Calculations on the reaction of the F⁻ anion with SiF3–OSi(OH)F2 (model compound for SiO2) that cleaves the Si–O linkage in water (3 further explicit waters, etchant at 1 mol/L, associative path) with LC-ωPBE-D3(BJ)/SMD//B3LYP-D4 (remark: this method missed its lab check) yield a G_rel of the reactant complex (RC) at 25 °C, with the infinitely separated reactants set to zero of 12.2 kJ/mol, a Gibbs energy change from the separated reactants to the first intermediate (adduct) at 25 °C of -36.9 kJ/mol, a Gibbs free energy of TS2 (Si–F bond formation with H transfer) relative to the separated reactants at 25 °C of 7.7 kJ/mol, a Gibbs free energy of the second intermediate (adduct) relative to the separated reactants at 25 °C of 0.7 kJ/mol, a Gibbs energy ΔG at 25 °C of the third intermediate (an adduct) referenced to infinitely separated reactants of -15.5 kJ/mol and a G_rel of the product complex (25 °C, reference: infinitely separated reactants) of -38.8 kJ/mol.

Calculations on the aqueous cleavage of the Si-O bond of Si(OSiH3)2F-OSiH3 (a cluster model of SiO2) by water (helped by H2PO4⁻) (3 further explicit waters, etchant at 1 mol/L, associative path) with r²SCAN-D4/SMD//B3LYP-D4 (remark: this method missed its lab check) yield a G_rel of the reactant complex (RC) at 25 °C, with the infinitely separated reactants set to zero of 26.4 kJ/mol, a first transition-state free energy referenced to the reactants at infinite separation (silicon–oxygen bond formation, 25 °C) of 48.7 kJ/mol, a Gibbs energy change from the separated reactants to the first intermediate (adduct) at 25 °C of 34.7 kJ/mol, a free energy of the hydrogen-transfer transition state TS2 with respect to the isolated reactants at 25 °C of 33.0 kJ/mol, a Gibbs free energy of the second intermediate (adduct) relative to the separated reactants at 25 °C of 33.7 kJ/mol and a Gibbs energy ΔG at 25 °C of the third intermediate (an adduct) referenced to infinitely separated reactants of 45.2 kJ/mol.

Calculations on Si–O bond cleavage in Si(OH)F2-OSiH3 (a cluster model of SiO2) by HF2⁻ in aqueous solution (no further explicit waters, etchant at 1 mol/L, associative path) with PBE0-D3(BJ)/SMD//B3LYP-D4 (remark: this method missed its lab check; with so few waters the separated reactants lie too high, so the etchant seems too reactive) yield a G_rel of the reactant complex (RC) at 25 °C, with the infinitely separated reactants set to zero of -5.6 kJ/mol, a first transition-state free energy referenced to the reactants at infinite separation (silicon–fluorine bond formation, 25 °C) of 11.4 kJ/mol, a relative Gibbs energy of the intermediate adduct (25 °C, separated reactants taken as zero) of -16.8 kJ/mol, a relative Gibbs energy of TS2 (Si-O cleavage and H transfer, 25 °C, separated reactants = 0) of 27.9 kJ/mol and a G_rel of the product complex (25 °C, reference: infinitely separated reactants) of -29.4 kJ/mol.

With ωB97M-V/C-PCM//B3LYP-D4, we obtain for the aqueous cleavage of the Si-N bond of Si(OH)3-NH2 (a cluster model of silicon nitride) by water (helped by acetic acid) (3 further explicit waters, etchant at 1 mol/L, associative path) (remark: this method missed its lab check) a G_rel of the reactant complex (RC) at 25 °C, with the infinitely separated reactants set to zero of 8.0 kJ/mol, a ΔG‡(TS1) vs. separated reactants (Si–O formation + H transfer, 25 °C) of 24.8 kJ/mol, a relative Gibbs energy of the intermediate adduct (25 °C, separated reactants taken as zero) of -9.3 kJ/mol, a Gibbs free energy of TS2 (Si–N bond cleavage) relative to the separated reactants at 25 °C of 0.4 kJ/mol and a G_rel of the product complex (25 °C, reference: infinitely separated reactants) of -53.6 kJ/mol.

Calculations on Si–H bond cleavage by aqueous HF in Si(OSiH3)3-H (a cluster model of the native oxide on Si) (3 further explicit waters, etchant at 1 mol/L, associative path) with DLPNO-CCSD(T)/CBS//B3LYP-D4 plus ωB97M-V/SMD solvation (remark: this method missed its lab check) yield a G_rel of the reactant complex (RC) at 25 °C, with the infinitely separated reactants set to zero of 37.9 kJ/mol, a ΔG‡(TS1) vs. separated reactants (Si–F formation + H transfer, 25 °C) of 75.1 kJ/mol, a relative Gibbs energy of the intermediate adduct (25 °C, separated reactants taken as zero) of 65.6 kJ/mol, a free energy of the second transition state (Si–H bond breaking with 2 hydrogen transfers) with respect to the isolated reactants at 25 °C of 95.3 kJ/mol and a G_rel of the product complex (25 °C, reference: infinitely separated reactants) of -71.5 kJ/mol.

With PBE0-D3(BJ)/SMD//B3LYP-D4, we obtain for the aqueous cleavage of the B-O bond of B(OH)2-OSi(OH)3 (a cluster model of borosilicate glass) by water (helped by F⁻) (3 further explicit waters, etchant at 1 mol/L, associative path) (remark: this method missed its lab check) a G_rel of the reactant complex (RC) at 25 °C, with the infinitely separated reactants set to zero of -1.7 kJ/mol, a first transition-state free energy referenced to the reactants at infinite separation (boron–oxygen bond formation, 25 °C) of 27.1 kJ/mol, a Gibbs energy change from the separated reactants to the first intermediate (adduct) at 25 °C of 20.3 kJ/mol, a free energy of the hydrogen-transfer transition state TS2 with respect to the isolated reactants at 25 °C of 22.5 kJ/mol, a Gibbs free energy of the second intermediate (adduct) relative to the separated reactants at 25 °C of 16.5 kJ/mol and a Gibbs free energy of TS3 (B-O bond cleavage and H transfer) relative to the separated reactants at 25 °C of 40.6 kJ/mol.

Calculations on Si–N bond cleavage by H3PO4 together with H3O⁺ in the silicon nitride cluster model Si(NHSiH3)2F-NHSiH3 in aqueous solution (3 further explicit waters, etchant at 1 mol/L, its parts already together, associative path) with PBE0-D3(BJ)/SMD//B3LYP-D4 (remark: this method missed its lab check) yield a G_rel of the reactant complex (RC) at 25 °C, with the infinitely separated reactants set to zero of 7.4 kJ/mol, a first transition-state free energy referenced to the reactants at infinite separation (silicon–oxygen bond formation, 25 °C) of 22.0 kJ/mol, a relative Gibbs energy of the intermediate adduct (25 °C, separated reactants taken as zero) of -10.4 kJ/mol, a Gibbs free energy of TS2 (Si–N bond cleavage) relative to the separated reactants at 25 °C of -0.3 kJ/mol and a G_rel of the product complex (25 °C, reference: infinitely separated reactants) of -44.7 kJ/mol.

Calculations on the aqueous cleavage of the Si-C bond of Si(OH)3-CH2OH (a cluster model of a low-k film, as made or after a plasma) by HF (3 further explicit waters, etchant at 1 mol/L, associative path) with PBE0-D3(BJ)/SMD//B3LYP-D4 (remark: this method missed its lab check) yield a G_rel of the reactant complex (RC) at 25 °C, with the infinitely separated reactants set to zero of 13.8 kJ/mol, a ΔG‡(TS1) relative to separated reactants (Si–F formation + 3 H transfers, 25 °C) of 60.5 kJ/mol, a relative Gibbs energy of the intermediate adduct (25 °C, separated reactants taken as zero) of 19.6 kJ/mol, a relative Gibbs energy of TS2 at 25 °C (Si-C cleavage and 4 H transfers, separated reactants = 0) of 147.4 kJ/mol and a G_rel of the product complex (25 °C, reference: infinitely separated reactants) of -112.9 kJ/mol.

With ωB97M-V/C-PCM//B3LYP-D4, we obtain for the aqueous cleavage of the Si-Cl bond of Si(OH)3-Cl by acid hydrolysis with H3O⁺ (3 further explicit waters, etchant at 1 mol/L, associative path) (remark: this method missed its lab check; probably too high, as the hydronium must stay beside the bond) a G_rel of the reactant complex (RC) at 25 °C, with the infinitely separated reactants set to zero of 33.0 kJ/mol, a first transition-state free energy referenced to the reactants at infinite separation (silicon–oxygen bond formation, 25 °C) of 69.1 kJ/mol, a relative Gibbs energy of the intermediate adduct (25 °C, separated reactants taken as zero) of 70.5 kJ/mol, a relative Gibbs energy of TS2 (Si-Cl cleavage and H transfer, 25 °C, separated reactants = 0) of 64.6 kJ/mol and a G_rel of the product complex (25 °C, reference: infinitely separated reactants) of 39.9 kJ/mol.

Calculations on the aqueous cleavage of the Si-Si bond of SiH(SiH3)(OH)-SiH3 (a cluster model of silicon) by HF2⁻ (3 further explicit waters, etchant at 1 mol/L, associative path) with LC-ωPBE-D3(BJ)/SMD//B3LYP-D4 (remark: this method missed its lab check) yield a G_rel of the reactant complex (RC) at 25 °C, with the infinitely separated reactants set to zero of 21.9 kJ/mol, a ΔG‡(TS1) relative to separated reactants (Si–F formation + 2 H transfers, 25 °C) of 61.9 kJ/mol, a Gibbs energy change from the separated reactants to the first intermediate (adduct) at 25 °C of 38.3 kJ/mol, a free energy of the second transition state (Si–Si bond breaking) with respect to the isolated reactants at 25 °C of 81.1 kJ/mol, a relative Gibbs energy ΔG of INT2 (bond cleaved, incoming group bound to the central atom, 25 °C, separated reactants as zero) of 79.4 kJ/mol and a free energy at 25 °C of the third activated complex (2 hydrogen transfers) with the separated reactants taken as zero of 76.9 kJ/mol.

With ωB97M-V/SMD//B3LYP-D4, we obtain for the wet-etch reaction in which aqueous F⁻ breaks the Si-Si bond of silicon modeled as a SiH2(OH)-Si(SiH3)3 cluster (3 further explicit waters, etchant at 1 mol/L, associative path) (remark: this method missed its lab check) a G_rel of the reactant complex (RC) at 25 °C, with the infinitely separated reactants set to zero of 19.3 kJ/mol, a first transition-state free energy referenced to the reactants at infinite separation (silicon–fluorine bond formation, 25 °C) of 33.2 kJ/mol, a Gibbs energy change from the separated reactants to the first intermediate (adduct) at 25 °C of 27.5 kJ/mol, a free energy of the second transition state (Si–Si bond breaking) with respect to the isolated reactants at 25 °C of 43.0 kJ/mol, a relative Gibbs energy ΔG of INT2 (bond cleaved, incoming group bound to the central atom, 25 °C, separated reactants as zero) of 4.1 kJ/mol and a ΔG‡ for H transfer via TS3 measured from the separated reactants at 25 °C of 20.4 kJ/mol.

Calculations on the aqueous cleavage of the Hf-N bond of Hf(OH)3-NH2 (a cluster model of the oxidised surface of a nitride of Hf) by HF2⁻ (3 further explicit waters, etchant at 1 mol/L, a path on which the metal first binds the new group) with ωB97M-V/SMD//B3LYP-D4 (remark: this method missed its lab check; includes the metal's uptake of water; the metal may hold too few waters) yield a G_rel of the reactant complex (RC) at 25 °C, with the infinitely separated reactants set to zero of -122.8 kJ/mol, a first transition-state free energy referenced to the reactants at infinite separation (hafnium–fluorine bond formation, 25 °C) of -89.9 kJ/mol, a free-energy difference at 25 °C (first intermediate, with the bond intact and a non-water entering group attached to the metal, minus separated reactants) of -163.1 kJ/mol, a ΔG of TS2 vs. separated reactants (Hf–F formation, 25 °C) of -115.2 kJ/mol, a Gibbs free energy of the second intermediate (bond intact, new non-water ligand on the metal) relative to the separated reactants at 25 °C of -194.1 kJ/mol and a TS3 free energy vs. free reactants (Hf-N bond rupture, 25 °C) of -141.1 kJ/mol.

Calculations on Ge-Ge scission by H2O(l) (Ge model cluster: GeH(GeH3)F-GeH3) (3 further explicit waters, in pure water, associative path) with ωB97M-V/C-PCM//B3LYP-D4 (remark: this method missed its lab check) yield a G_rel of the reactant complex (RC) at 25 °C, with the infinitely separated reactants set to zero of 32.5 kJ/mol, a Gibbs energy change from the separated reactants to the first intermediate (adduct) at 25 °C of 14.7 kJ/mol, a free energy of the second transition state (Ge–Ge bond breaking with hydrogen transfer) with respect to the isolated reactants at 25 °C of 152.8 kJ/mol, a relative Gibbs energy ΔG of INT2 (bond cleaved, incoming group bound to the central atom, 25 °C, separated reactants as zero) of 149.1 kJ/mol and a G_rel of the product complex (25 °C, reference: infinitely separated reactants) of 21.3 kJ/mol.

With ωB97M-V/C-PCM//B3LYP-D4, we obtain for the aqueous oxidation of the Si-Ge bond of SiH2(OH)-Ge(SiH3)3 (a cluster model of SiGe) by HO2⁻ (3 further explicit waters, etchant at 1 mol/L, multistep oxidation) (remark: this method missed its lab check) a G_rel of the reactant complex (RC) at 25 °C, with the infinitely separated reactants set to zero of -14.1 kJ/mol, a first transition-state free energy referenced to the reactants at infinite separation (silicon–oxygen bond formation, 25 °C) of 15.5 kJ/mol, a relative Gibbs energy of the intermediate adduct (25 °C, separated reactants taken as zero) of -25.3 kJ/mol, a ΔG(isolated reactants → TS2) at 25 °C (Ge-O formation, Si-Ge and O-O cleavage and H transfer in TS2) of -2.4 kJ/mol and a G_rel of the product complex (25 °C, reference: infinitely separated reactants) of -438.5 kJ/mol.

With DLPNO-CCSD(T)/CBS//B3LYP-D4 plus ωB97M-V/SMD solvation, we obtain for the cleavage of the Si–O bond by HF in water for the Si(OSiH3)(OH)2-OSiH3 cluster model of SiO2 (2 further explicit waters, etchant at 1 mol/L, associative path) (remark: this method missed its lab check) a G_rel of the reactant complex (RC) at 25 °C, with the infinitely separated reactants set to zero of 29.4 kJ/mol, a ΔG‡(TS1) relative to separated reactants (Si–F formation + 2 H transfers, 25 °C) of 78.0 kJ/mol, a Gibbs energy change from the separated reactants to the first intermediate (adduct) at 25 °C of 59.3 kJ/mol, a Gibbs free energy of the second intermediate (adduct) relative to the separated reactants at 25 °C of 48.4 kJ/mol, a TS3 free energy vs. free reactants (Si-O bond rupture, 25 °C) of 48.7 kJ/mol and a G_rel of the product complex (25 °C, reference: infinitely separated reactants) of 15.6 kJ/mol.

With LC-ωPBE-D3(BJ)/SMD//B3LYP-D4, we obtain for the reaction of the F⁻ anion with Ge(SiH3)(OH)2–SiH3 (model compound for SiGe) that cleaves the Ge–Si linkage in water (no further explicit waters, etchant at 1 mol/L, associative path) (remark: this method missed its lab check; with so few waters the separated reactants lie too high, so the etchant seems too reactive) a G_rel of the reactant complex (RC) at 25 °C, with the infinitely separated reactants set to zero of -21.0 kJ/mol, a first transition-state free energy referenced to the reactants at infinite separation (germanium–fluorine bond formation, 25 °C) of -7.6 kJ/mol, a Gibbs energy change from the separated reactants to the first intermediate (adduct) at 25 °C of -21.8 kJ/mol, a Gibbs free energy of TS2 (Ge–Si bond cleavage) relative to the separated reactants at 25 °C of 62.1 kJ/mol, a relative Gibbs energy ΔG of INT2 (bond cleaved, incoming group bound to the central atom, 25 °C, separated reactants as zero) of 56.8 kJ/mol and a ΔG‡ for H transfer via TS3 measured from the separated reactants at 25 °C of 64.5 kJ/mol.

Calculations on the aqueous cleavage of the Si-O bond of Si(OH)3-OSiF3 (a cluster model of SiO2) by HF2⁻ (3 further explicit waters, etchant at 1 mol/L, associative path) with r²SCAN-D4/SMD//B3LYP-D4 (remark: this method missed its lab check) yield a G_rel of the reactant complex (RC) at 25 °C, with the infinitely separated reactants set to zero of -6.3 kJ/mol, a first transition-state free energy referenced to the reactants at infinite separation (silicon–fluorine bond formation, 25 °C) of 20.3 kJ/mol, a relative Gibbs energy of the intermediate adduct (25 °C, separated reactants taken as zero) of 0.6 kJ/mol, a relative Gibbs energy of TS2 (Si-O cleavage and H transfer, 25 °C, separated reactants = 0) of 19.8 kJ/mol and a G_rel of the product complex (25 °C, reference: infinitely separated reactants) of -12.1 kJ/mol.

Calculations on the aqueous cleavage of the Si-O bond of Si(OH)2(O⁻)-OSiH3 (a cluster model of SiO2 in an alkali) by HF with H3O⁺ (3 further explicit waters, etchant at 1 mol/L, its parts already together, associative path) with PBE0-D3(BJ)/SMD//B3LYP-D4 (remark: this method missed its lab check) yield a G_rel of the reactant complex (RC) at 25 °C, with the infinitely separated reactants set to zero of -78.8 kJ/mol, a first transition-state free energy referenced to the reactants at infinite separation (silicon–fluorine bond formation, 25 °C) of -40.4 kJ/mol, a Gibbs energy change from the separated reactants to the first intermediate (adduct) at 25 °C of -58.1 kJ/mol, a free energy of the hydrogen-transfer transition state TS2 with respect to the isolated reactants at 25 °C of -53.0 kJ/mol, a Gibbs free energy of the second intermediate (adduct) relative to the separated reactants at 25 °C of -53.2 kJ/mol and a G_rel of the product complex (25 °C, reference: infinitely separated reactants) of -92.3 kJ/mol.

With LC-ωPBE-D3(BJ)/SMD//B3LYP-D4, we obtain for the aqueous-phase hydrolysis of the Ga-As linkage by water in the Ga(OH)2(H2O)-AsH2 cluster representing GaAs (6 further explicit waters, in pure water, hydrolysis) (remark: this method missed its lab check; includes the metal's uptake of water; the metal may hold too few waters) a G_rel of the reactant complex (RC) at 25 °C, with the infinitely separated reactants set to zero of -7.3 kJ/mol, a G(TS1) − G(separated reactants) for H transfer at 25 °C of 53.2 kJ/mol, a relative Gibbs free energy of the intermediate at 25 °C (bond not yet cleaved, nothing new on the metal centre apart from water, separated reactants = 0) of 6.0 kJ/mol and a G_rel of the product complex (25 °C, reference: infinitely separated reactants) of -11.1 kJ/mol.

With LC-ωPBE-D3(BJ)/SMD//B3LYP-D4, we obtain for the reaction of liquid water with GeH(SiH3)(OH)-H (a cluster model of SiGe) that breaks the Ge-H bond (3 further explicit waters, in pure water, direct path with no adduct) (remark: this method missed its lab check) a G_rel of the reactant complex (RC) at 25 °C, with the infinitely separated reactants set to zero of 16.6 kJ/mol, a ΔG(separated reactants → TS) at 25 °C for Ge–H rupture accompanied by Ge–O formation and 3 H transfers of 162.6 kJ/mol and a G_rel of the product complex (25 °C, reference: infinitely separated reactants) of -1.2 kJ/mol.

Calculations on the aqueous cleavage of the Si-H bond of SiH(SiH3)2-H (a cluster model of silicon) by F⁻ (3 further explicit waters, etchant at 1 mol/L, associative path) with ωB97M-V/C-PCM//B3LYP-D4 (remark: this method missed its lab check) yield a G_rel of the reactant complex (RC) at 25 °C, with the infinitely separated reactants set to zero of 41.8 kJ/mol, a first transition-state free energy referenced to the reactants at infinite separation (silicon–fluorine bond formation, 25 °C) of 62.9 kJ/mol, a relative Gibbs energy of the intermediate adduct (25 °C, separated reactants taken as zero) of 51.1 kJ/mol, a free energy of the second transition state (Si–H bond breaking and hydrogen transfer) with respect to the isolated reactants at 25 °C of 114.9 kJ/mol and a G_rel of the product complex (25 °C, reference: infinitely separated reactants) of -16.6 kJ/mol.

Calculations on Si-N bond breaking by H2O (NH3-assisted, aqueous, Si3N4 cluster model Si(NH2)3-NH2) (3 further explicit waters, etchant at 1 mol/L, associative path) with ωB97M-V/C-PCM//B3LYP-D4 (remark: this method missed its lab check) yield a G_rel of the reactant complex (RC) at 25 °C, with the infinitely separated reactants set to zero of 28.5 kJ/mol, a Gibbs energy change from the separated reactants to the first intermediate (adduct) at 25 °C of 76.1 kJ/mol, a Gibbs free energy of the second intermediate (adduct) relative to the separated reactants at 25 °C of 10.6 kJ/mol, a Gibbs energy ΔG at 25 °C of the third intermediate (an adduct) referenced to infinitely separated reactants of 19.5 kJ/mol, a TS3 free energy vs. free reactants (Si-N bond rupture, 25 °C) of 17.2 kJ/mol and a G_rel of the product complex (25 °C, reference: infinitely separated reactants) of -29.3 kJ/mol.

With PBE0-D3(BJ)/SMD//B3LYP-D4, we obtain for the cleavage of the Sn–O bond by HF in water for the Sn(OH)3-OSn(OH)3 cluster model of SnO2 (no further explicit waters, etchant at 1 mol/L, a path on which the metal first binds the new group) (remark: this method missed its lab check; includes the metal's uptake of water; the metal may hold too few waters; forms with a further bridge, which can be much lower, were left out) a G_rel of the reactant complex (RC) at 25 °C, with the infinitely separated reactants set to zero of -5.3 kJ/mol, a free-energy difference at 25 °C (first intermediate, with the bond intact and a non-water entering group attached to the metal, minus separated reactants) of -48.5 kJ/mol, a free energy of the hydrogen-transfer transition state TS2 with respect to the isolated reactants at 25 °C of 11.3 kJ/mol, a Gibbs free energy of the second intermediate (bond intact, new non-water ligand on the metal) relative to the separated reactants at 25 °C of -44.1 kJ/mol, a TS3 free energy vs. free reactants (Sn-O bond rupture, 25 °C) of -3.6 kJ/mol and a G_rel of the product complex (25 °C, reference: infinitely separated reactants) of -11.2 kJ/mol.

Calculations on the aqueous cleavage of the Si-O bond of Si(OSiH3)2(OH)-OSiH3 (a cluster model of SiO2) by water (3 further explicit waters, in pure water, associative path) with LC-ωPBE-D3(BJ)/SMD//B3LYP-D4 (remark: this method missed its lab check) yield a G_rel of the reactant complex (RC) at 25 °C, with the infinitely separated reactants set to zero of 17.6 kJ/mol, a first transition-state free energy referenced to the reactants at infinite separation (silicon–oxygen bond formation, 25 °C) of 60.3 kJ/mol, a Gibbs energy change from the separated reactants to the first intermediate (adduct) at 25 °C of 53.2 kJ/mol, a Gibbs free energy of the second intermediate (adduct) relative to the separated reactants at 25 °C of 82.1 kJ/mol, a Gibbs energy ΔG at 25 °C of the third intermediate (an adduct) referenced to infinitely separated reactants of 71.5 kJ/mol and a ΔG(isolated reactants → Si–O cleavage TS4) at 25 °C of 79.6 kJ/mol.

Calculations on the cleavage of the Ge–O bond by HF in water for the Ge(OH)F2-OGe(OH)3 cluster model of GeO2 (3 further explicit waters, etchant at 1 mol/L, associative path) with PBE0-D3(BJ)/SMD//B3LYP-D4 (remark: this method missed its lab check) yield a G_rel of the reactant complex (RC) at 25 °C, with the infinitely separated reactants set to zero of 12.6 kJ/mol, a Gibbs energy change from the separated reactants to the first intermediate (adduct) at 25 °C of -16.1 kJ/mol, a ΔG of TS2 vs. separated reactants (Ge–O formation, 25 °C) of 16.9 kJ/mol, a Gibbs free energy of the second intermediate (adduct) relative to the separated reactants at 25 °C of -9.1 kJ/mol, a Gibbs energy ΔG at 25 °C of the third intermediate (an adduct) referenced to infinitely separated reactants of -1.0 kJ/mol and a ΔG of adduct intermediate IM4 with respect to the separate reactants at 25 °C of 3.6 kJ/mol.

With LC-ωPBE-D3(BJ)/SMD//B3LYP-D4, we obtain for the aqueous reaction of HCl with Si(NHSiH3)2F–NHSiH3 (a molecular model of silicon nitride) to cleave the Si–N linkage (3 further explicit waters, etchant at 1 mol/L, its parts already together, associative path) (remark: this method missed its lab check) a G_rel of the reactant complex (RC) at 25 °C, with the infinitely separated reactants set to zero of 26.1 kJ/mol, a first transition-state free energy referenced to the reactants at infinite separation (silicon–chlorine bond formation, 25 °C) of 36.5 kJ/mol, a relative Gibbs energy of the intermediate adduct (25 °C, separated reactants taken as zero) of 24.4 kJ/mol, a Gibbs free energy of TS2 (Si–N bond cleavage) relative to the separated reactants at 25 °C of 53.6 kJ/mol and a G_rel of the product complex (25 °C, reference: infinitely separated reactants) of 7.6 kJ/mol.

With r²SCAN-D4/SMD//B3LYP-D4, we obtain for the oxidation by aqueous H2O2 of the Si–Si bond in silicon modeled as a Si(SiH3)2F–SiH3 cluster (3 further explicit waters, etchant at 1 mol/L, multistep oxidation) (remark: this method missed its lab check) a G_rel of the reactant complex (RC) at 25 °C, with the infinitely separated reactants set to zero of 28.8 kJ/mol, a relative Gibbs energy of the intermediate adduct (25 °C, separated reactants taken as zero) of 41.5 kJ/mol, a relative Gibbs energy of TS2 at 25 °C (forming Si-O, breaking Si-Si and O-O, transferring H, separated reactants = 0) of 39.8 kJ/mol and a G_rel of the product complex (25 °C, reference: infinitely separated reactants) of -484.3 kJ/mol.

Calculations on the aqueous cleavage of the Si-N bond of Si(OPO(OH)2)(OH)2-NHSiH3 (a cluster model of nitride in phosphoric acid) by OH⁻ (3 further explicit waters, etchant at 1 mol/L, associative path) with PBE0-D3(BJ)/SMD//B3LYP-D4 (remark: this method missed its lab check) yield a G_rel of the reactant complex (RC) at 25 °C, with the infinitely separated reactants set to zero of -95.6 kJ/mol, a ΔG‡(TS1) vs. separated reactants (Si–O formation + H transfer, 25 °C) of -33.2 kJ/mol, a relative Gibbs energy of the intermediate adduct (25 °C, separated reactants taken as zero) of -89.5 kJ/mol, a Gibbs free energy of TS2 (Si–N bond cleavage) relative to the separated reactants at 25 °C of -72.6 kJ/mol and a G_rel of the product complex (25 °C, reference: infinitely separated reactants) of -119.1 kJ/mol.

Calculations on the cleavage of the Hf–O bond by HBr in water for the Hf(OH)3-OHf(OH)3 cluster model of HfO2 (3 further explicit waters, etchant at 1 mol/L, its parts already together, a path on which the metal first binds the new group) with ωB97M-V/SMD//B3LYP-D4 (remark: this method missed its lab check; includes the metal's uptake of water; the metal may hold too few waters; forms with a further bridge, which can be much lower, were left out) yield a G_rel of the reactant complex (RC) at 25 °C, with the infinitely separated reactants set to zero of -114.4 kJ/mol, a first transition-state free energy referenced to the reactants at infinite separation (hafnium–bromine bond formation, 25 °C) of -92.4 kJ/mol, a free energy at 25 °C of the intermediate with the bond unbroken and a new non-aqua ligand on the metal centre, relative to the isolated reactants of -136.5 kJ/mol, a Gibbs free energy of TS2 (Hf–O bond cleavage) relative to the separated reactants at 25 °C of -77.8 kJ/mol and a G_rel of the product complex (25 °C, reference: infinitely separated reactants) of -95.0 kJ/mol.

Calculations on aqueous-phase Si–F bond scission in Si(OH)3-F by water (aided by NH3) (3 further explicit waters, etchant at 1 mol/L, associative path) with r²SCAN-D4/SMD//B3LYP-D4 (remark: this method missed its lab check) yield a G_rel of the reactant complex (RC) at 25 °C, with the infinitely separated reactants set to zero of 2.9 kJ/mol, a first transition-state free energy referenced to the reactants at infinite separation (silicon–oxygen bond formation, 25 °C) of 31.1 kJ/mol, a Gibbs energy change from the separated reactants to the first intermediate (adduct) at 25 °C of 14.3 kJ/mol, a free energy of the hydrogen-transfer transition state TS2 with respect to the isolated reactants at 25 °C of 19.8 kJ/mol, a Gibbs free energy of the second intermediate (adduct) relative to the separated reactants at 25 °C of 6.2 kJ/mol and a TS3 free energy vs. free reactants (Si-F bond rupture, 25 °C) of 24.9 kJ/mol.

Calculations on cleavage of the Si–O bond in Si(CH3)2(OH)-OSi(OH)3, a molecular model of low-k organosilicate glass, by the HF2⁻ ion in water (3 further explicit waters, etchant at 1 mol/L, direct path with no adduct) with PBE0-D3(BJ)/SMD//B3LYP-D4 (remark: this method missed its lab check) yield a G_rel of the reactant complex (RC) at 25 °C, with the infinitely separated reactants set to zero of -3.6 kJ/mol, a G(TS) − G(separated reactants) at 25 °C for forming Si-F, breaking Si-O and transferring H of 86.1 kJ/mol and a G_rel of the product complex (25 °C, reference: infinitely separated reactants) of 4.2 kJ/mol.

Calculations on the reaction in which H2O2 in water oxidizes the germanium–silicon bond of the SiGe model cluster Ge(SiH3)(OH)2-SiH3 (no further explicit waters, etchant at 1 mol/L, one-step oxidation) with ωB97M-V/C-PCM//B3LYP-D4 (remark: this method missed its lab check) yield a G_rel of the reactant complex (RC) at 25 °C, with the infinitely separated reactants set to zero of 19.2 kJ/mol and a G_rel of the product complex (25 °C, reference: infinitely separated reactants) of -449.2 kJ/mol.